First-principles data

* CaFe3O(PO4)3 [P21/m]: r2SCAN+U computed band gap 2.34 eV
* Y2ThGeSe3 [Cc]: HSE computed band gap 0.71 eV